DFT results

| Crystal | System | Functional | Remark | Result |
|---|---|---|---|---|
| bare Ru(0001) | H2O adsorbed on a full inhibitor layer of methanethiol (bound by MeSH → CH3S* + ½ H2; 6.3 per nm²), 1.57 nm² cell | transition-state theory on optB88-vdW//r²SCAN+rVV10 | r2SCAN+rVV10 missed its lab check on layers' densities and losses | activation energy for molecular desorption from the Arrhenius equation at 250 °C 0.36 eV; log10 of the molecular desorption rate constant in s⁻¹ at 150 °C 11.0; log10 of the molecular desorption rate constant in s⁻¹ at 250 °C 11.9; log10 of the molecular desorption rate constant in s⁻¹ at 350 °C 12.4; log10 of the molecular desorption rate constant in s⁻¹ at 450 °C 12.8 |
| amorphous HfO2 with 6.7 OH per nm² | (cyclopentadienyl)tris(dimethylamido)zirconium adsorbed on a full inhibitor layer of butanethiol (bound by BuSH + OH* → C4H9S* + H2O; 3.3 per nm²), less one molecule per cell,, 1.19 nm² cell | r²SCAN+rVV10 | not checked against measurements; one patch of a glass that a learned potential made | molecular E_ads, negative for exothermic adsorption -1.01 eV |
| bare TiN(100) surface | reaction MoO2Cl2 → MoO2Cl2* (between the inhibitors) at a full inhibitor layer of p-toluidine (bound by toluidine → C7H8N* + ½ H2; 5.6 per nm²), less one molecule per cell,, slab cell with a surface area of 1.78 nm² | optB88-vdW//r²SCAN+rVV10 | not checked against measurements | final-state energy with products adsorbed, relative to reactants at infinite separation -2.48 eV |
| amorphous SiO2 with 4.1 OH per nm² | reaction [C4H12NSi]* + Ru(cymene)(chd) → [C4H12NSi]Ru(cymene)* + chd (Ru(cymene)(chd) = (1,3-cyclohexadiene)(p-cymene)ruthenium) at a full inhibitor layer of bis(dimethylamino)dimethylsilane (bound by SiMe2(NMe2)2 + H* → SiC4H12N* + C2H7N; 2.1 per nm²), 1.45 nm² cell, gas at 10 Pa | transition-state theory on HSE06-D3(BJ)//r²SCAN+rVV10 | not checked against measurements; a spectator ligand has slipped on or left its metal; no saddle was found; one patch of a glass that a learned potential made; the products lie above the transition state; the slab has a lower form; with estimated vibrations | log10 of net reaction events per site per second at 150 °C, disregarding competing reactions -28.2; log10 of net reaction events per site per second at 250 °C, disregarding competing reactions -22.5; log10 of net reaction events per site per second at 350 °C, disregarding competing reactions -18.7 |